First-principles data

Q: What does DFT (PBEsol) give for thallium in copper at +0.7 GPa and 425 °C (remark: positive pressure is hydrostatic tension)?
A: The E_bind(sol–vac) is 0.402 eV and the exchange barrier Eex is 0.292 eV.